Computed values

According to SevenNet-0+D3(BJ) (machine-learned potential), CdHg4Se5 (I-4m2) has a formation energy from the elements of -0.26 eV per atom.